Calculated properties

* glassy Zn–In–O (23.7 at.% Zn, 21 at.% In and 55.3 at.% O): r²SCAN+rVV10 (remark: a learned potential made the glass) minimum thermal conductivity at 300 K (Cahill-Pohl model) 0.91 W/(m K), Cahill minimum lattice thermal conductivity κ_min at high temperature 1.0 W/(m K), longitudinal acoustic (LA) sound velocity vLA 5.13 km s⁻¹, transverse sound velocity 2.46 km s⁻¹
* glassy BC (atomic ratio B:C = 52:48, mass density 2.981 g cm⁻³): r²SCAN+rVV10 (remark: a learned potential made the glass; the glass is under strong stress) minimum thermal conductivity at 300 K (Cahill-Pohl model) 1.9 W/(m K), Cahill minimum lattice thermal conductivity κ_min at high temperature 5.1 W/(m K), longitudinal acoustic (LA) sound velocity vLA 14.4 km s⁻¹, transverse sound velocity 8.47 km s⁻¹
* amorphous Ag13P9Te73Se5: r²SCAN+rVV10 (remark: a learned potential made the glass; its conductivities tend to be high) minimum thermal conductivity at 300 K (Cahill-Pohl model) 0.27 W/(m K), Cahill minimum lattice thermal conductivity κ_min at high temperature 0.27 W/(m K), longitudinal acoustic (LA) sound velocity vLA 2.41 km s⁻¹, transverse sound velocity 1.25 km s⁻¹
* glassy SbSe (atomic ratio Sb:Se = 57:43): r²SCAN+rVV10 (remark: a learned potential made the glass; its conductivities tend to be high) minimum thermal conductivity at 300 K (Cahill-Pohl model) 0.28 W/(m K), Cahill minimum lattice thermal conductivity κ_min at high temperature 0.29 W/(m K), longitudinal acoustic (LA) sound velocity vLA 2.42 km s⁻¹, transverse sound velocity 1.30 km s⁻¹